{"compound": "monoanion [MoO2Cl2(OH)(H2O)]⁻ in water solution", "system": "distorted octahedral singlet complex", "method": "ωB97M-V/SMD//B3LYP-D4 with no outer waters", "min. Mo-Cl Wiberg bond order (WBO)": 0.37, "Mo–Cl Wiberg bond index (highest value)": 0.57, "smallest Wiberg bond order between Mo and an oxo ligand": 1.74, "WBI_max(Mo=O)": 1.75, "Mo–OH Wiberg bond index": 0.75, "WBI(Mo–OH₂)": 0.15}